{"formula": "W self-diffusion along the Σ3 (110) twist grain boundary in bcc W", "xc": "RPBE", "remark": "the same calculation in r2SCAN missed its lab check", "VFE of W [eV]": 2.85, "self-interstitial formation energy E_f^SIA of W [eV]": 8.32}